DFT results

1. hexafluorobutadiene adsorbed on fluorinated rutile TiO2(110), with 5.2 terminal F and 5.2 bridging F per nm², intact molecule, surface coverage 0.87 nm^-2: rev-vdW-DF2//r²SCAN+rVV10 (remark: not checked against measurements; the gap nearly closes, so it's sensitive to the cell and method; depends on the slab's thickness; the surface is metastable, as it has a lower form) ΔE_ads (negative means binding) -0.39 eV
2. Rh(EtCp)(cod) adsorbed on Rh(111) precovered with 10.2 H per nm², 1.57 nm² cell, cod: 1,5-cyclooctadiene: r²SCAN+rVV10//rev-vdW-DF2 (remark: the same calculation in rev-vdW-DF2 missed its lab check on clean surfaces; the slab's lower magnetic state isn't used) binding energy to the surface (negative if bound) -1.81 eV, ΔE_ads relative to the clean surface (positive = weaker adsorption) 0.15 eV